Simulation summary

[PET-OMat-S (machine-learned potential)] Ge2NiPt [Pmc21]: E_f = -0.38 eV per atom
[DFT-LDA] MoN3WZr [Cmc21] (remark: doubtful: it includes the strain energy of another functional's geometry): E_f = -1.10 eV per atom
[GGA-PBEsol] corundum-type titanium(III) oxide: E_f = -3.03 eV per atom [experiment: formation enthalpy -1520.8 kJ/mol, or -3.1525 eV/atom (298 K)]
[DFT-LDA] SnGeSeTe [Pm], sheet, 1 layer (remark: doubtful: it includes the strain energy of another functional's geometry): E_f = -0.11 eV per atom
[r²SCAN] C4Si3W [P3m1]: E_f = -0.09 eV per atom
[r²SCAN] epsilon-titanium monoxide (remark: doubtful: it includes the strain energy of another functional's geometry): E_f = -2.81 eV per atom [experiment: TiO (phase not stated): formation enthalpy -520 kJ/mol]
[GGA-PBEsol] Al3CuTi [P3m1]: E_f = -0.13 eV per atom
[PBE+D3(BJ)] HfMo2Se8W [Pmm2]: E_f = -0.71 eV per atom
[PET-OMAD-S (machine-learned potential)] Se4SnZr [C2/m], 2D sheet, layer number N = 1 (remark: doubtful: it includes the strain energy of another functional's geometry): E_f = -0.78 eV per atom
[PET-OMat-S (machine-learned potential)] AgCoSi2 [Pmc21] (remark: doubtful: it relaxed to a cell whose proportions differ from the given one's by over 8%): E_f = -0.09 eV per atom
[MACE-MPA-0 (machine-learned potential)] STaTe3W [Pm]: E_f = -0.38 eV per atom
[GGA-PBEsol] Al4PdZn [R-3m]: E_f = -0.31 eV per atom